Simulation summary

Crystal, Case, Method, Remark, Shortest non-bonded adsorbate O to surface O distance [angstrom]
atomic O adsorbed on α-cristobalite SiO2(101) with 4.9 Si-CH3 per nm², coverage 0.61 per nm², r2SCAN+rVV10, "at best metastable, as a reacted form is lower in r2SCAN+rVV10", 2.69